Crystal  Case  Method  Remark  Result
amorphous phase of In-Ga-Zn-O with 2:1:2 cation stoichiometry  In atom (bonded to 5 O; 3.85 Å from the defect) (the lower in coupling of 2 such) at an O vacancy holding one H (charge +1; as H on metal; the missing O was bonded to 2 In and 1 Ga; nearest metals In at 2.0 Å, Ga at 2.0 Å, In at 2.1 Å, Ga at 3.2 Å and Zn at 3.6 Å)  HSE06 on r2SCAN geometries  such values missed their lab check, which had only other elements; a learned potential made the glass; includes a lasting rearrangement of the glass  quadrupole coupling C_Q of ¹¹⁵In -322 MHz
indium zinc oxide (amorphous, 5 In per 1 Zn)  In atom (bonded to 5 O; 2.84 Å from the defect) at interstitial H (charge +1; as a hydroxyl; nearest metals In at 2.6 Å, In at 2.7 Å, In at 2.7 Å, In at 2.8 Å and In at 2.8 Å)  HSE06 on r2SCAN geometries  such values missed their lab check, which had only other elements; a learned potential made the glass  quadrupole coupling C_Q of ¹¹⁵In -214 MHz
indium gallium oxide (amorphous, 2 In per 1 Ga)  In atom (bonded to 4 O; to 6 O without the defect; 2.39 Å from the defect) at interstitial H (charge -1; as a hydroxyl; nearest metals Ga at 2.3 Å, In at 2.4 Å, In at 2.5 Å, In at 2.7 Å and In at 2.8 Å)  HSE06 on r2SCAN geometries  such values missed their lab check, which had only other elements; a learned potential made the glass; it may ionize in a larger cell; metals trap two of the electrons, and in HSE06 such forms are almost never as stable as charge +1  quadrupole coupling C_Q of ¹¹⁵In -198 MHz
amorphous phase of In-Ga-Zn-O with 10:1:1 cation stoichiometry  In atom (bonded to 4 O at 2.06 to 2.15 Å), quenched sample no. 6, free of defects  HSE06 on r2SCAN geometries  such values missed their lab check, which had only other elements; a learned potential made the glass  quadrupole coupling C_Q of ¹¹⁵In 330 MHz
indium zinc oxide (amorphous, 1 In per 2 Zn)  In atom (bonded to 6 O at 2.12 to 2.43 Å), quenched sample no. 7, free of defects  HSE06 on r2SCAN geometries  such values missed their lab check, which had only other elements; a learned potential made the glass  quadrupole coupling C_Q of ¹¹⁵In 139 MHz
amorphous phase of In-Ga-Zn-O with 4:1:1 cation stoichiometry  In atom (bonded to 6 O; 2.58 Å from the defect) at an O vacancy holding one H (charge -1; as H on metal; the missing O was bonded to 1 In and 2 Ga; nearest metals Ga at 1.6 Å, In at 1.7 Å, Ga at 2.1 Å, In at 3.5 Å and In at 3.6 Å)  LAK on r2SCAN geometries  such values missed their lab check, which had only other elements; a learned potential made the glass; it may ionize in a larger cell; metals trap two of the electrons, and in HSE06 such forms are almost never as stable as charge +1  quadrupole coupling C_Q of ¹¹⁵In -162 MHz
amorphous In-Ga oxide (In:Ga = 1:5)  In atom (bonded to 6 O at 2.11 to 2.23 Å), defect-free, quenched sample 3  HSE06 on r2SCAN geometries  such values missed their lab check, which had only other elements; a learned potential made the glass  quadrupole coupling C_Q of ¹¹⁵In -75 MHz
indium zinc oxide (amorphous, 2 In per 1 Zn)  In atom (bonded to 5 O; 3.87 Å from the defect) at an O vacancy with one H 3.7 Å away (charge -1; as H on metal; the missing O was bonded to 1 In and 2 Zn; the metals nearest to the vacant site are Zn at 1.7 Å, In at 1.8 Å, Zn at 1.8 Å, Zn at 3.0 Å and In at 3.4 Å)  r2SCAN  such values missed their lab check, which had only other elements; a learned potential made the glass; it may ionize in a larger cell; metals trap two of the electrons, and in HSE06 such forms are almost never as stable as charge +1  quadrupole coupling C_Q of ¹¹⁵In 159 MHz; field-gradient asymmetry η 0.52
amorphous phase of In-Ga-Zn-O with 2:3:1 cation stoichiometry  In atom (with a share of the trapped electrons; neighbours O at 2.08, 2.12, 2.12 and 2.36 Å; nearest metal Zn at 2.53 Å; 2.2 Å from the defect) at an O vacancy with one H 2.9 Å away (charge -1; as H on metal; the missing O was bonded to 2 In and 2 Ga; the metals nearest to the vacant site are Zn at 0.9 Å, In at 2.2 Å, In at 2.4 Å, Ga at 2.6 Å and Zn at 3.4 Å)  LAK on r2SCAN geometries  such values missed their lab check, which had only other elements; a learned potential made the glass; metals trap two of the electrons, and in HSE06 such forms are almost never as stable as charge +1  quadrupole coupling C_Q of ¹¹⁵In -278 MHz; field-gradient asymmetry η 0.32
amorphous phase of In-Ga-Zn-O with 3:1:1 cation stoichiometry  In atom (with a share of the trapped electrons; neighbours O at 2.08, 2.26 and 2.45 Å; H at 2.03 Å; nearest metal Ga at 2.71 Å; 1.5 Å from the defect) at an O vacancy with one H 2.7 Å away (charge -1; as H on metal; the missing O was bonded to 2 In and 1 Ga; the metals nearest to the vacant site are In at 1.5 Å, Ga at 1.7 Å, In at 2.9 Å, Zn at 3.2 Å and In at 3.3 Å)  HSE06 on r2SCAN geometries  such values missed their lab check, which had only other elements; a learned potential made the glass; metals trap two of the electrons, and in HSE06 such forms are almost never as stable as charge +1; includes a lasting rearrangement of the glass  quadrupole coupling C_Q of ¹¹⁵In -539 MHz; field-gradient asymmetry η 0.42
amorphous phase of In-Ga-Zn-O with 5:1:3 cation stoichiometry  In atom (bonded to 6 O; 3.91 Å from the defect) at an O vacancy holding one H (charge -1; as H on metal; the missing O was bonded to 2 In and 2 Zn; nearest metals In at 1.7 Å, In at 2.0 Å, Zn at 2.3 Å, Zn at 2.9 Å and Ga at 3.6 Å)  LAK on r2SCAN geometries  such values missed their lab check, which had only other elements; a learned potential made the glass; it may ionize in a larger cell; metals trap two of the electrons, and in HSE06 such forms are almost never as stable as charge +1  quadrupole coupling C_Q of ¹¹⁵In -206 MHz
indium zinc oxide (amorphous, 1 In per 1 Zn)  In atom (bonded to 5 O; 3.67 Å from the defect) at an O vacancy with one H 3.6 Å away (charge -1; as H on metal; the missing O was bonded to 1 In and 3 Zn; the metals nearest to the vacant site are In at 2.0 Å, Zn at 2.1 Å, In at 2.4 Å, In at 2.6 Å and Zn at 3.1 Å)  HSE06 on r2SCAN geometries  such values missed their lab check, which had only other elements; a learned potential made the glass; it may ionize in a larger cell; metals trap two of the electrons, and in HSE06 such forms are almost never as stable as charge +1  quadrupole coupling C_Q of ¹¹⁵In -182 MHz